AlGaPAs in Pmm2, neutral antisite Ga on the As sublattice (Ga_{As}), 32-atom host supercell, chemical potentials taken from the elemental phases; DFT-PBEsol; defect formation energy 2.63 eV
PbSe3 in Pnma; PBE0; calculated widest gap near the Fermi level 0.988 eV; calculated gap between filled and empty levels 0.988 eV
indium titanate (In2TiO5) in Cmcm, neutral vacant In site (Va_{In}), 48 atoms per supercell; DFT-HSE06; mean outward shift of the defect site's first shell of neighbours 0.154 Å; largest shift of a host atom 0.418 Å
vanadium disulfide (VS2) in Cmce, 2D form, 1-layer-thick film; rev-vdW-DF2; cleavage energy 0.42 J/m2
Ti3O4 in I4/mmm, F substituting for O (4-fold site), 1 in 20; DFT-PBEsol; substitution energy 0.98 eV
Ca4GeS5, (100) surface slab, thickness: approx. 9 Å, indexing: ordered cell, substitution: Zn for outermost Ca; BLYP; electron affinity 3.03 eV
Zn2Hg3Te5(100) slab in Imm2, thickness t = 8.9 Å; PET-OMat-S (machine-learned potential); surface energy 0.13 J/m2
VPdAu in I4mm, (110) surface, 3.9 Å film; HSEsol (remark: doubtful); work function 4.60 eV
PdCo3(100) slab in I4/mmm, thickness t = 7.2 Å; DFT-r2SCAN; work function 4.54 eV
MgRh2In in Fm-3m, (110) surface, 4.4 Å film; DFT-PBEsol; work function 4.28 eV
ReZrSe4 in C2/m, 2D form, 2 monolayers; DFT-HSE06; calculated band gap 0.00 eV
Ni2PtFe2Mn(110) slab in P4mm, thickness t = 7.4 Å; N12 (remark: not the ground state); net moment 1.80 μB/atom
Y3NiIn3Si2 in P31m, neutral Si interstitial, 27-atom cell; DFT-r2SCAN; largest shift of a host atom 0.612 Å
InGaS2 in Cm, sheet, 2 layers; rev-vdW-DF2 (remark: doubtful); electron affinity 4.03 eV
ZnLiNaO2(100) slab in C2/m, thickness t = 21.1 Å; HISS (remark: doubtful: it includes the strain energy of another functional's geometry); surface energy 0.51 J/m2
Pb3S2Se(010) slab in P21/m, thickness t = 8.4 Å; DFT (LDA); electron affinity 3.63 eV
Nb3ReSe8, neutral Se vacancy (site 3 of 4) in a sheet, 36-atom cell, from the pure elements; DFT-PBEsol; defect formation energy 2.55 eV
Au2Nb3 in I4/mmm, substitutional Ag on the Au site (Ag_{Au}), 1 out of 10; DFT-r2SCAN; lattice constant a 3.396 Å; lattice constant c 15.34 Å; mean distance from the doped site to its 14 nearest neighbours 3.036 Å; change in volume per atom -0.035 %
RuFrF6 in R-3m; DFT-PBEsol; bulk modulus 12 GPa
In7P3As3Sb in Imm2; r2SCAN+D3(BJ); calculated widest gap near the Fermi level 0.276 eV; calculated gap between filled and empty levels 0.276 eV
Mg4Sr(110) slab in I4/m, thickness t = 15.2 Å; DFT-PBEsol; density of states within about 0.2 eV of the Fermi level 0.633 states/eV per atom
Ni3Si4(11-20) slab in R-3m, thickness t = 5.4 Å; DFT-PBEsol; surface energy 1.82 J/m2
TaHfScO6 in P42nm, neutral vacant Sc site (Va_{Sc}), 36-atom host supercell, chemical potentials taken from the elemental phases; DFT-HSE06 (remark: doubtful: it includes the strain energy of another functional's geometry); defect formation energy 16.20 eV
Ta2MnS6 in C2/m, 2D form, 1-layer-thick film; r2SCAN+D3(BJ); cleavage energy 0.39 J/m2
Nb2HfSb(001) slab in Cmcm, thickness t = 5.3 Å; DFT-HSE06; work function 3.75 eV
In5NP2As2(010) slab in Cm, thickness t = 8.2 Å; BEEF-vdW (remark: doubtful: it includes the strain energy of another functional's geometry); surface energy 0.53 J/m2
tantalum phosphide (TaP) in I41md, neutral P self-interstitial (P_{i}), 36-site supercell, μ_P at the P-rich limit; DFT-HSE06 (remark: doubtful: it includes the strain energy of another functional's geometry); defect formation energy 4.85 eV
Zn2HgS3 in R3, neutral antisite Zn on the Hg sublattice (Zn_{Hg}) (site 1 of 2), 24-atom host supercell, chemical potentials taken from the elemental phases; PET-MAD-S 1.6 (machine-learned potential); defect formation energy -1.68 eV
LiRbGeF6(11-20) slab in P312, thickness t = 5.2 Å; DFT (LDA); electron affinity 3.34 eV
Nb3Fe3SO11 in P1, dopant pair: middle; DFT-r2SCAN (remark: not the ground state; doubtful: the run may have ended in a false, metastable or unconverged electronic or spin state); net spin moment of the cell 28 μB
A15 IrTi3, substitutional Zn on the Ti site (Zn_{Ti}), x_Zn = 16.7%; DFT-HSE06; density of states within about 0.4 eV of the Fermi level 0.729 states/eV per atom
AlPt2Y in R-3m, neutral antisite Al on the Pt sublattice (Al_{Pt}), 32 atoms per supercell; DFT-HSE06; density of states within about 0.4 eV of the Fermi level 0.385 states/eV per atom